At the rev-vdW-DF2 level, the band of the Si-O stretch of OH bonded to Si (mixed with the bend of OH bonded to Si; motion of the slab's own bonds; the higher in wavenumber of 2 such; one mode per cell) at the reacting site before the step O-H* + Hf(NEtMe)4 → O-Hf(NEtMe)3* + HNEtMe on amorphous SiO2 with 4.1 OH per nm² (1.5 nm² cell) (remark: such values missed their lab check in r2SCAN+rVV10; one small patch, and a learned potential made the glass) shows a harmonic vibrational frequency of 1039 1/cm. At the r2SCAN+rVV10 level, the band of the rock of GeH3 bonded to Ge (2 modes per cell) at the reacting site after the step Ge2H6(g) → Ge2H5* + H* (at the two atoms of one dimer (bare Ge and bare Ge)) on otherwise H-terminated Si(001)-2×1 (slab model with a cell area of 2.4 nm²) (remark: the product may have lower forms) shows an intensity-weighted average harmonic wavenumber of 456 1/cm and a harmonic vibrational frequency upon H-to-D isotopic substitution of 335 1/cm.